DFT results

Within DFT-r2SCAN, Ba2NiRhSn4 (space group Amm2) is found to have a Ba 5d projected DOS at the Fermi level (states/eV per Ba atom) of 0.36, a Ni 3d projected DOS at the Fermi level (states/eV per Ni atom) of 0.52, a Rh 4d projected DOS at the Fermi level (states/eV per Rh atom) of 0.53, a Sn 5s projected DOS at the Fermi level (states/eV per Sn atom) of 0.038 and a Sn 5p projected DOS at the Fermi level (states/eV per Sn atom) of 0.38.
ordered SrMg₀.₇₅Zn₀.₂₅ (space group No. 123) was studied in DFT-r2SCAN, where its Sr 4d projected DOS at the Fermi level (states/eV per Sr atom) equals 0.97 and its Zn 3d projected DOS at the Fermi level (states/eV per Zn atom) equals 0.005.
Within r2SCAN+rVV10, Ca5Sn2Bi6 (space group Pbam) is found to have a Ca 3d projected DOS at the Fermi level (states/eV per Ca atom) of 0.010, a Sn 5s projected DOS at the Fermi level (states/eV per Sn atom) of 0.014, a Sn 5p projected DOS at the Fermi level (states/eV per Sn atom) of 0.008, a Bi 6s projected DOS at the Fermi level (states/eV per Bi atom) of 0.001 and a Bi 6p projected DOS at the Fermi level (states/eV per Bi atom) of 0.025.
Within DFT-r2SCAN, Sc₅Cu₄In (space group No. 123) is found to have a Sc 3d projected DOS at the Fermi level (states/eV per Sc atom) of 0.84, a Cu 3d projected DOS at the Fermi level (states/eV per Cu atom) of 0.11, an In 5s projected DOS at the Fermi level (states/eV per In atom) of 0.025 and an In 5p projected DOS at the Fermi level (states/eV per In atom) of 0.29.
Within DFT-r2SCAN, Ca₂In₅Sn₅ (space group No. 2) is found to have a Ca 3d projected DOS at the Fermi level (states/eV per Ca atom) of 0.31, an In 5s projected DOS at the Fermi level (states/eV per In atom) of 0.098, an In 5p projected DOS at the Fermi level (states/eV per In atom) of 0.32, a Sn 5s projected DOS at the Fermi level (states/eV per Sn atom) of 0.072 and a Sn 5p projected DOS at the Fermi level (states/eV per Sn atom) of 0.39.
Sr₃Mg₆Zn₅ (space group No. 59) was studied in DFT-r2SCAN, where its Sr 4d projected DOS at the Fermi level (states/eV per Sr atom) equals 0.91 and its Zn 3d projected DOS at the Fermi level (states/eV per Zn atom) equals 0.005.
Within DFT-r2SCAN, Mn₂Co₃Ga (space group No. 65) is found to have a Mn 3d projected DOS at the Fermi level (states/eV per Mn atom) of 0.40, a Co 3d projected DOS at the Fermi level (states/eV per Co atom) of 0.44, a Ga 4s projected DOS at the Fermi level (states/eV per Ga atom) of 0.033 and a Ga 4p projected DOS at the Fermi level (states/eV per Ga atom) of 0.15.
Within r2SCAN+U, Ca2FeRhO6 (space group P-1) is found to have a Ca 3d projected DOS at the Fermi level (states/eV per Ca atom) of 0.038, a Fe 3d projected DOS at the Fermi level (states/eV per Fe atom) of 0.077, a Rh 4d projected DOS at the Fermi level (states/eV per Rh atom) of 1.52 and an O 2p projected DOS at the Fermi level (states/eV per O atom) of 0.23.
Ni₂Pt₈Au (space group No. 12) was studied in DFT-r2SCAN, where its Ni 3d projected DOS at the Fermi level (states/eV per Ni atom) equals 0.75, its Pt 5d projected DOS at the Fermi level (states/eV per Pt atom) equals 0.83 and its Au 5d projected DOS at the Fermi level (states/eV per Au atom) equals 0.24.
Within DFT-r2SCAN, Tb (space group No. 229) is found to have a Tb 5d projected DOS at the Fermi level (states/eV per Tb atom) of 2.03.
RbFeOsP₂ (space group No. 119) was studied in DFT-r2SCAN, where its Fe 3d projected DOS at the Fermi level (states/eV per Fe atom) equals 0.97, its Os 5d projected DOS at the Fermi level (states/eV per Os atom) equals 0.90 and its P 3p projected DOS at the Fermi level (states/eV per P atom) equals 0.25.
CaCoC₂ (space group No. 38) was studied in DFT-r2SCAN, where its Ca 3d projected DOS at the Fermi level (states/eV per Ca atom) equals 0.049, its Co 3d projected DOS at the Fermi level (states/eV per Co atom) equals 0.30 and its C 2p projected DOS at the Fermi level (states/eV per C atom) equals 0.050.
Sc₆PdAl₃ (space group No. 11) was studied in DFT-r2SCAN, where its Sc 3d projected DOS at the Fermi level (states/eV per Sc atom) equals 1.02, its Pd 4d projected DOS at the Fermi level (states/eV per Pd atom) equals 0.34 and its Al 3p projected DOS at the Fermi level (states/eV per Al atom) equals 0.31.
TiAuGaAl (space group No. 47) was studied in DFT-r2SCAN, where its Ti 3d projected DOS at the Fermi level (states/eV per Ti atom) equals 1.27, its Au 5d projected DOS at the Fermi level (states/eV per Au atom) equals 0.18, its Ga 4s projected DOS at the Fermi level (states/eV per Ga atom) equals 0.032, its Ga 4p projected DOS at the Fermi level (states/eV per Ga atom) equals 0.16 and its Al 3p projected DOS at the Fermi level (states/eV per Al atom) equals 0.16.
Within DFT-r2SCAN, Sc₄RhZn₃ (space group No. 47) is found to have a Sc 3d projected DOS at the Fermi level (states/eV per Sc atom) of 0.90, a Rh 4d projected DOS at the Fermi level (states/eV per Rh atom) of 0.38 and a Zn 3d projected DOS at the Fermi level (states/eV per Zn atom) of 0.018.
La₅IrS₄ (space group No. 139) was studied in r2SCAN+rVV10, where its La 5d projected DOS at the Fermi level (states/eV per La atom) equals 0.87, its La 4f projected DOS at the Fermi level (states/eV per La atom) equals 0.14, its Ir 5d projected DOS at the Fermi level (states/eV per Ir atom) equals 0.22 and its S 3p projected DOS at the Fermi level (states/eV per S atom) equals 0.059.
Ce2AmO6 (space group P-3m1) was studied in DFT-r2SCAN, where its Ce 5d projected DOS at the Fermi level (states/eV per Ce atom) equals 0.004, its Ce 4f projected DOS at the Fermi level (states/eV per Ce atom) equals 0.045, its Am 6d projected DOS at the Fermi level (states/eV per Am atom) equals 0.022, its Am 5f projected DOS at the Fermi level (states/eV per Am atom) equals 1.56 and its O 2p projected DOS at the Fermi level (states/eV per O atom) equals 0.089.
AgAu₄ (space group No. 87) was studied in DFT-r2SCAN, where its Ag 4d projected DOS at the Fermi level (states/eV per Ag atom) equals 0.053 and its Au 5d projected DOS at the Fermi level (states/eV per Au atom) equals 0.078.
Within DFT-r2SCAN, La₃AgSn₃ (space group No. 12) is found to have a La 5d projected DOS at the Fermi level (states/eV per La atom) of 0.71, a La 4f projected DOS at the Fermi level (states/eV per La atom) of 0.058, an Ag 4d projected DOS at the Fermi level (states/eV per Ag atom) of 0.042, a Sn 5s projected DOS at the Fermi level (states/eV per Sn atom) of 0.014 and a Sn 5p projected DOS at the Fermi level (states/eV per Sn atom) of 0.22.
Within DFT-r2SCAN, SrNi3Zn2 (space group P6/mmm) is found to have a Sr 4d projected DOS at the Fermi level (states/eV per Sr atom) of 0.33, a Ni 3d projected DOS at the Fermi level (states/eV per Ni atom) of 0.54 and a Zn 3d projected DOS at the Fermi level (states/eV per Zn atom) of 0.011.
Within DFT-r2SCAN, Sr₂Ir₂Cu (space group No. 71) is found to have a Sr 4d projected DOS at the Fermi level (states/eV per Sr atom) of 0.17, an Ir 5d projected DOS at the Fermi level (states/eV per Ir atom) of 0.40 and a Cu 3d projected DOS at the Fermi level (states/eV per Cu atom) of 0.047.
Zr3V4Fe2 (space group P-1) was studied in DFT-r2SCAN, where its Zr 4d projected DOS at the Fermi level (states/eV per Zr atom) equals 0.56, its V 3d projected DOS at the Fermi level (states/eV per V atom) equals 0.89 and its Fe 3d projected DOS at the Fermi level (states/eV per Fe atom) equals 0.43.
Within DFT-r2SCAN, ScRuB4 (space group Cmmm) is found to have a Sc 3d projected DOS at the Fermi level (states/eV per Sc atom) of 0.26, a Ru 4d projected DOS at the Fermi level (states/eV per Ru atom) of 0.49 and a B 2p projected DOS at the Fermi level (states/eV per B atom) of 0.091.
LaCoPd2Ga4 (space group R-3m) was studied in DFT-r2SCAN, where its La 5d projected DOS at the Fermi level (states/eV per La atom) equals 0.68, its La 4f projected DOS at the Fermi level (states/eV per La atom) equals 0.11, its Co 3d projected DOS at the Fermi level (states/eV per Co atom) equals 0.67, its Pd 4d projected DOS at the Fermi level (states/eV per Pd atom) equals 0.19, its Ga 4s projected DOS at the Fermi level (states/eV per Ga atom) equals 0.032 and its Ga 4p projected DOS at the Fermi level (states/eV per Ga atom) equals 0.27.
Within DFT-r2SCAN, Ca3Zn4Ge2 (space group C2/m) is found to have a Ca 3d projected DOS at the Fermi level (states/eV per Ca atom) of 0.34, a Zn 3d projected DOS at the Fermi level (states/eV per Zn atom) of 0.005, a Ge 4s projected DOS at the Fermi level (states/eV per Ge atom) of 0.010 and a Ge 4p projected DOS at the Fermi level (states/eV per Ge atom) of 0.19.
Within DFT-r2SCAN, Ba₇RhAu₃ (space group No. 8) is found to have a Ba 5d projected DOS at the Fermi level (states/eV per Ba atom) of 0.71, a Rh 4d projected DOS at the Fermi level (states/eV per Rh atom) of 0.15 and an Au 5d projected DOS at the Fermi level (states/eV per Au atom) of 0.029.
PdAuZn₅ (space group No. 123) was studied in DFT-r2SCAN, where its Pd 4d projected DOS at the Fermi level (states/eV per Pd atom) equals 0.16, its Au 5d projected DOS at the Fermi level (states/eV per Au atom) equals 0.040 and its Zn 3d projected DOS at the Fermi level (states/eV per Zn atom) equals 0.006.
La₃Ru₂In₃ (space group No. 12) was studied in DFT-r2SCAN, where its La 5d projected DOS at the Fermi level (states/eV per La atom) equals 0.35, its La 4f projected DOS at the Fermi level (states/eV per La atom) equals 0.072, its Ru 4d projected DOS at the Fermi level (states/eV per Ru atom) equals 0.62, its In 5s projected DOS at the Fermi level (states/eV per In atom) equals 0.050 and its In 5p projected DOS at the Fermi level (states/eV per In atom) equals 0.34.
Au2UI8 (space group P-1) was studied in r2SCAN+rVV10, where its Au 5d projected DOS at the Fermi level (states/eV per Au atom) equals 0.11, its U 6d projected DOS at the Fermi level (states/eV per U atom) equals 0.004, its U 5f projected DOS at the Fermi level (states/eV per U atom) equals 0.037 and its I 5p projected DOS at the Fermi level (states/eV per I atom) equals 0.091.
ordered In₀.₄Ga₀.₄Al₀.₂ (space group No. 127) was studied in DFT-r2SCAN, where its In 5s projected DOS at the Fermi level (states/eV per In atom) equals 0.16, its In 5p projected DOS at the Fermi level (states/eV per In atom) equals 0.26, its Ga 4s projected DOS at the Fermi level (states/eV per Ga atom) equals 0.082, its Ga 4p projected DOS at the Fermi level (states/eV per Ga atom) equals 0.31 and its Al 3p projected DOS at the Fermi level (states/eV per Al atom) equals 0.29.
Within DFT-r2SCAN, Mg₂Pd₅As₂ (space group No. 123) is found to have a Pd 4d projected DOS at the Fermi level (states/eV per Pd atom) of 0.25, an As 4s projected DOS at the Fermi level (states/eV per As atom) of 0.025 and an As 4p projected DOS at the Fermi level (states/eV per As atom) of 0.44.
Within DFT-r2SCAN, BaSrPd (space group No. 74) is found to have a Ba 5d projected DOS at the Fermi level (states/eV per Ba atom) of 0.61, a Sr 4d projected DOS at the Fermi level (states/eV per Sr atom) of 0.48 and a Pd 4d projected DOS at the Fermi level (states/eV per Pd atom) of 0.034.